Calculated properties

orthorhombic La2IrPt3Ga4 [C222], Ga-site In (site 3 of 3), 1-in-12 replacement by PBEsol -> electronic DOS in a window of about ±0.4 eV centered on the Fermi energy 0.574 states/eV per atom
Ca2Ni4InSi3 [P-4m2] by PBEsol -> electronic DOS in a window of about ±0.4 eV centered on the Fermi energy 0.593 states/eV per atom